r2SCAN+rVV10 gives Na₂AgSnCl₆ (R3) an ωp of 1.61 eV, an RMS Fermi velocity of 2.92 ×10⁵ m/s, a figure of merit ρ0λ of 55.8 ×10⁻¹⁶ Ω m², a minimum plasma energy ħω_p of 1.42 eV, a largest intraband plasma frequency of 1.94 eV and a resistivity–mean free path product along the best axis of 39.9 ×10⁻¹⁶ Ω m².
r²SCAN predicts that Ba₂Pd₄In₃Bi (P4̄m2) has a modulus of the bismuth nuclear quadrupole coupling e²Qq/h of 318 MHz and a highest NQR transition frequency for Bi of 53.0 MHz.
r²SCAN predicts that Zr₃Au₄Zn₂ (C2/m) has an elastic modulus c46 of -21.0 GPa.
r²SCAN predicts that Cu₂AgGa₂ (Cmmm) has a mean atomic volume of 15.2 Å3/atom.
r²SCAN predicts that beta-WB (Cmcm) has an average partial charge on tungsten by Bader partitioning of 0.81 e and an average partial charge on boron by Bader partitioning of -0.81 e.
r2SCAN+U gives AlMoO₄ (Cmmm) an aluminum electric field gradient (Vzz) of -1.21 ×10²¹ V/m², an EFG asymmetry (Al) of 0.96, a modulus of the aluminum nuclear quadrupole coupling e²Qq/h of 4.29 MHz, a highest NQR transition frequency for Al of 1.14 MHz, a molybdenum electric field gradient (Vzz) of -2.18 ×10²¹ V/m² and an EFG asymmetry (Mo) of 0.03.
r2SCAN+U shifted to the HSE06 gap gives ZnFeSnF₆ (C2) an E_onset (direct absorption, α = 1/μm) of 4.69 eV, a theoretical blueshift of the absorption onset from the bandgap of 1.31 eV, an E_onset (direct absorption, α = 10/μm) of 4.95 eV, an α_direct at λ = 589 nm of 0.00 per μm and an ideal solar conversion efficiency of a 0.5 micron thick PV cell without phonon-assisted absorption of 0.1 %.
r²SCAN predicts that Ta₂MoGa (P4/mmm) has an ε2^inter(3 eV) of 24 and an ε2^inter(5 eV) of 13.
HSE06 predicts that Rb2BiMg3F12 (R-3m) has a theoretical minimum direct energy gap of 2.63 eV and a bandgap calculated with spin–orbit coupling (SOC) of 1.43 eV.
r²SCAN gives Ba₂PdAu₇ (P4̄m2) a barium electric field gradient (Vzz) of 2.64 ×10²¹ V/m², an EFG asymmetry (Ba) of 0.33, a modulus of the barium nuclear quadrupole coupling e²Qq/h of 15.0 MHz, a highest NQR transition frequency for Ba of 7.66 MHz, a palladium electric field gradient (Vzz) of 3.36 ×10²¹ V/m² and an EFG asymmetry (Pd) of 0.00.
r²SCAN predicts that Zr₃Co₂PtAl₃ (P6̄2m) has an ε2^inter(3 eV) of 15 and an ε2^inter(5 eV) of 9.9.
r2SCAN+rVV10 predicts that La6Co2C (C2/m) has a mean atomic volume of 28.8 Å3/atom.